Simulation summary

We ran HSE06 ΔSCF on r2SCAN+rVV10 geometries on a surface Si atom (bonded to H and 2 Si, and to O of the adsorbate; 0.3 Å above the adsorbate-free surface's top heavy atom) beside reacted MoO2Cl2 (split into Cl2MoO (on H and Si) and O (on Si)) on H/Si(111) (1 ML, one H on each top Si) (θ = 0.87 nm⁻²) (remark: its lab check passed, but had no case like this; other products may be lower) and found that its E<sub>B</sub>(Si 2p3/2) (adsorbate-free surface E<sub>vac</sub> = 0, calibrated to one experimental line) is 105.00 eV and its Si 2p3/2 BE shift from the substrate signal is 0.94 eV.

We ran PBEsol ΔSCF on r2SCAN+rVV10 geometries on a Si atom (in a molecule with no bond to the surface; bonded to H and 3 N) of intact adsorbed SiH(NMe2)3 on α-cristobalite SiO<sub>2</sub>(101) surface with 4.9 single silanol groups per nm² (θ = 0.61 nm⁻²) (remark: its lab check passed, but had no case like this) and found that its E<sub>B</sub>(Si 2p3/2) (adsorbate-free surface E<sub>vac</sub> = 0, calibrated to one experimental line) is 106.13 eV and its Si 2p3/2 BE shift from the substrate signal is -2.28 eV.

When a surface Si atom (bonded to 4 Ni and Si, and to S of the adsorbate; level with the adsorbate-free surface's top heavy atom) beside reacted EtSH (split into C2H5S (on Si) and H (on Si)) on clean (010) face of orthorhombic NiSi (Pnma, shortest axis b) (θ = 0.89 nm⁻²) is calculated with PBEsol ΔSCF on r2SCAN+rVV10 geometries (remark: its lab check passed, but had no case like this; the thin slab distorts; the surface is metastable, as it has a lower form; other products may be lower), the Fermi-referenced Si 2p3/2 XPS binding energy calibrated to a single measured peak is 99.75 eV and the Si 2p3/2 BE shift from the substrate signal is -0.01 eV.

When a surface Si atom (bonded to 2 Co and 2 Si, and to F of the adsorbate; level with the adsorbate-free surface's top heavy atom) beside reacted F2 (split into 2 × F (on Si)) on pristine CoSi<sub>2</sub>(111) terminated by a complete Si–Co–Si triple layer (θ = 0.91 nm⁻²) is calculated with PBEsol ΔSCF on r2SCAN+rVV10 geometries (remark: its lab check passed, but had no case like this; other products may be lower), the Fermi-referenced Si 2p3/2 XPS binding energy calibrated to a single measured peak is 99.94 eV and the Si 2p3/2 BE shift from the substrate signal is 0.36 eV.